Simulation summary

When a surface Zn atom (bonded to 3 O, and to C of the adsorbate; 0.2 Å above the adsorbate-free surface's top heavy atom) beside the adsorbed product of the step ZnEt2 → ZnEt* + Et* on pristine wurtzite ZnO(10-10) (θ = 0.75 nm⁻²) is calculated with PBEsol ΔSCF on r2SCAN+rVV10 geometries (remark: its lab check passed, but had no case like this; its calibration, in a metal, may not carry over; the product may have lower forms), the binding energy Eb of the zinc 2p3/2 level with respect to the vacuum level of the surface without adsorbates (calibrated to one measured line) is 1025.91 eV.